DFT results

With DFT (r2SCAN), we obtain for monoclinic LuIn2BiTe4 (No. 10) a mean Lu-site bond distance (CN = 6) of 3.067 angstrom.

Calculations on tetragonal YScGe (No. 139) with DFT (r2SCAN) yield a volumetric mass density of 4.915 g/cc, a ⟨d_NN⟩ of 2.945 angstrom, a unit-cell parameter a of 4.245 angstrom, a unit-cell parameter c of 15.48 angstrom and a mean Sc-site bond distance (CN = 8) of 2.958 angstrom.

Calculations on tetragonal Hf2CoIn (No. 123) (magnetic ordering: ferromagnetic) with PBEsol+SOC yield a magnetization M of 0.20 Bohr magnetons per atom.

Calculations on tetragonal Ca5CrNi2O8 (No. 123) with DFT (r2SCAN) yield a magnetization M of 0.42 Bohr magnetons per atom.

With BEEF-vdW, we obtain for tetragonal WTi5Al2 (No. 115) a density of states within about 0.2 eV of the Fermi energy of 1.450 states/eV per atom, a near-E_F spin polarization of 6.09 % and a maximum local spin moment of 0.240 Bohr magnetons.

With MACE-MPA-0 (machine-learned potential), we obtain for orthorhombic Co2Ag3Ru3 (No. 38) (remark: doubtful: it relaxed to a cell whose proportions differ from the given one's by over 8%) a cell volume per atom of 14.5 A^3/atom.

With DFT (PBEsol), we obtain for TaAg3 (P4/nmm) a formation energy per atom of 0.06 eV atom⁻¹.

Calculations on tetragonal Ba2Ag4InSn3 (No. 115) with r2SCAN+rVV10+SOC yield a computed energy gap of 0.00 eV.

With DFT (r2SCAN), we obtain for rhombohedral Zr2Ta3Cr (No. 166) (+2.4% [1-100] uniaxial strain) a reflectance at 589 nm of 58.52 %, a refractive index at a wavelength of 589 nm of 3.769, an extinction coefficient κ (λ = 589 nm) of 3.688, a refractive index at a wavelength of 193 nm of 1.529 and an extinction coefficient κ (λ = 193 nm) of 2.569.

With DFT (PBEsol), we obtain for cubic MoCr4Ga (No. 216) a lowest q = 0 optical phonon frequency ν_opt (minus sign if imaginary) of 175.6 cm^-1.

Calculations on Hf2Ir2Co2InGa (P-4m2) (P-4m2 order with 67% unlike pairs) with PET-OMat-S (machine-learned potential) yield a configurational energy relative to the ordered P-4m2 structure containing 100% unlike pairs of 55.57 meV/atom.

Calculations on triclinic C2H7N3O2 (No. 2) (under 2 GPa) with MS1 yield a computed smallest valence-to-conduction band gap at the same k-point of 4.009 eV.

With DFT (PBEsol), we obtain for trigonal TaTi2SiC4 (No. 156) ((10-10) in-plane biaxial strain of -4.5%) a density of states within about 0.2 eV of the Fermi energy of 0.262 states/eV per atom, an E_strain of 49.56 meV/atom and a direction-averaged in-plane stress σ_ip (positive for tension) of -14.04 GPa.

With MACE-MPA-0 (machine-learned potential), we obtain for Zr2IrCo (R-3m) (+2.25% shear strain between [110] and [001]) an E_strain of 1.184 meV/atom and a shearing stress (τ) of 0.971 GPa.

With LDA (VWN), we obtain for rhombohedral CdSb2S4 (No. 166) a computed energy gap of 0.53 eV.

With GW (G0W0 from r2SCAN), we obtain for monoclinic CsK2Cu3C6 (No. 12) a computed smallest valence-to-conduction band gap at the same k-point of 3.364 eV.